crystal & space group & system & method & remark & result \\
\hline
Lu₂ZrO₅ & - & (001) surface slab, with a thickness of about 11 Å, orientation given in the ordered crystal's own axes & HSE12s+SOC & - & ionization potential 5.8 eV \\
La3Pt3Ge & P-1 & - & r²SCAN & - & unit cell dimension a 4.256 Å; b-axis length 5.972 Å; c-axis length 14.30 Å \\
BaZnSi & P6₃/mmc, hexagonal & gallium on the silicon site (Ga_Si), with 12.5% gallium & GGA-PBEsol & - & near-Fermi-level density of states (DOS, window half-width ≈ 0.4 eV) 0.512 states/eV per atom \\
FeCoNi₃ & Cmcm, orthorhombic & - & MACE-MPA-0 (machine-learned potential) & - & volume 11 Å^3/atom \\
Sb₂SnTe₃Se₂ & P1, triclinic & - & MS-B86bl & doubtful: it includes the strain energy of another functional's geometry & energy of mixing ΔE_mix (reference states: Sb₂SnSe₅ and Sb₂SnTe₅, both in space group P1) 2.019 meV/atom \\
KHgC₂N₂I & Cmcm, orthorhombic & barium on the potassium site (Ba_K), 1 in every 6 substituted & HSE & - & calculated largest gap near E_F 3.156 eV; calculated gap between the highest occupied and lowest unoccupied levels 0.000 eV \\
Ga₃Al₄BN₈ & Cm, monoclinic & indium on the gallium site (In_Ga) (site 2 of 2), 1 in every 12 substituted & SevenNet-l3i5 (machine-learned potential) & - & substitution energy E_sub 1.9 eV \\
InGa₃N₂As₂(010) slab & Cm, monoclinic & 5.4 Å slab & HSE & doubtful: it includes the strain energy of another functional's geometry & surface energy 0.1 J/m2 \\
ScNi₅Al₄ & P4/mmm, tetragonal & - & GGA-PBEsol & - & near-Fermi-level density of states (DOS, window half-width ≈ 0.4 eV) 0.496 states/eV per atom \\
Zr₆PdTe₂ & P31m, trigonal & neutral zirconium vacancy defect (Vac_Zr) (11-fold site), 27-atom supercell, elemental reference states & MACE-MPA-0 (machine-learned potential) & - & formation energy E_f 1.5 eV \\
WPt₃CuAg & I4/mmm, tetragonal & - & PET-OMAD-S (machine-learned potential) & - & transverse sound velocity v_t of the polycrystalline aggregate 2.115 km/s; Debye temperature (elastic) 288.1 K \\
MoVTe₄ & Cm, monoclinic & 2D sheet, 3-layer slab & vdW-DF2 & doubtful & E_vac − E_F 4.9 eV \\